## CuLaTe₂ in P3m1
DD-r2SCANH with spin-orbit coupling results
DD-r²SCANH direct–fundamental gap difference Eg,dir − Eg: 0.57 eV

## Bi₂CaMgSr in Cmc2₁
r2SCAN+rVV10 results
formation enthalpy: -1.0 eV per atom

## AgTe₂Y in P4̄2₁m, temperature: 600, bands: hse06, doping: 19
r2SCAN's bands fitted to HSE06's (with spin-orbit coupling) results
HSE06+SOC band gap of the bands used (negative for band overlap): 1.38 eV

## NaLiZn3O4 in Cm
r²SCAN results
BTE-calculated LTC along the a axis at 300 K using r2SCAN: 2.78 W/(m·K)
κph(300 K) parallel to b from the Peierls–Boltzmann equation at the r²SCAN level: 3.85 W/(m·K)
phonon thermal conductivity along the c axis at 300 K from r2SCAN Boltzmann transport calculations: 2.69 W/(m·K)
Λ at κ_cum/κL = 0.5 (r2SCAN phonon BTE, 300 K): 18.6 nm
mean κ_lat at 300 K with no phonon–isotope scattering (r2SCAN phonon BTE): 3.25 W/(m·K)
4-phonon to total scattering rate ratio for heat-carrying modes (phonon BTE, r2SCAN, 300 K): 16.1 %

## In₃Sr₄ in R3̄
r²SCAN results
elastic shear modulus: 16 GPa
Young's modulus of elasticity: 41 GPa

## Cs₂Se₄Si in C2/m, (112̄) surface plane
r2SCAN+rVV10 results
surface energy σ: 0.2 J/m²

## 3R-GaSe, temperature: 300, mass of: Ga, mass: 27.0
Boltzmann equation in r2SCAN+D4, with Ga's mass set to 27 results
κl,avg (300 K, BTE, r2SCAN, mass of one element modified): 24.60 W/(m·K)
phonon thermal conductivity κph in the highest-κ direction at 300 K, from the Boltzmann equation with r2SCAN and a modified mass for one element: 35.80 W/(m·K)
smallest principal component of the lattice thermal conductivity tensor at 300 K from the Boltzmann transport equation with r²SCAN and a modified mass for one element: 2.19 W/(m·K)
κL,max/κL,min at 300 K (r²SCAN, BTE, mass of one element modified): 16.36
direction-averaged κL at 300 K without isotope scattering (r2SCAN phonon BTE, modified atomic mass for one element): 27.83 W/(m·K)
mean relative phonon linewidth at 300 K (BTE, r2SCAN, one element's mass changed): 0.49 %

## BaNb₂O₆Ti₂ in I4/mmm
r²SCAN results
computed band gap: 0.0 eV

## AlCo₂U₂ in P4/mbm
r²SCAN results
magnetization M: 0.6 μ_B/atom

## Mg₃N₄W in Pmn2₁
HSE results
volume: 13 Å^3/atom

## C₃N₃RhSr₃ in P6₃/m
r²SCAN results
volume: 19 Å^3/atom

## Ta3Al in Pm-3n
revTPSS results
volume: 17 Å^3/atom

## TbMg in Pm-3m
r2SCAN, with independent particles results
extinction coefficient κ of the film at a wavelength of 193 nm: 2.08
film refractive index at 193 nm: 1.12

## Ba₄O₁₀Zr₃ in I4/mmm
r²SCAN results
remark: without LO-TO splitting
ω_max(Γ): 697 1/cm

## NiZn₄ in P2₁3, (100) surface plane, spin polarization neglected
r²SCAN results
surface energy σ: 1.4 J/m²

## Mn₃Ru in Cmcm
r²SCAN results
elastic shear modulus: 60 GPa
Young's modulus of elasticity: 154 GPa

## Li₂NbO₆Ta in R3
HSE results
magnetization M: 0.0 μ_B/atom

## CuHfIr in Cmcm
r²SCAN results
bulk elastic modulus: 196 GPa

## C₂Ga₂TiV₃ in P3m1
r²SCAN results
volume: 12 Å^3/atom

## LiSn₄Te₇ in P3̄m1
r2SCAN+rVV10, from the optical spectrum results
ωp,intra: 2.86 eV

## GaMg₂Pd₂ in C2/c, (311) surface plane
r²SCAN results
surface energy σ: 1.1 J/m²

## Sc6CN2 in C2/m
r²SCAN results
elastic shear modulus: 61 GPa
Young's modulus of elasticity: 152 GPa

## hcp Mg in P6₃/mmc
r²SCAN results
r2SCAN square-wire resistivity ρ (w = 8 nm, T = 300 K): 13.5 μΩ-cm

## scheelite-type BiF₄Li, (213) surface plane
r²SCAN results
surface energy σ: 0.5 J/m²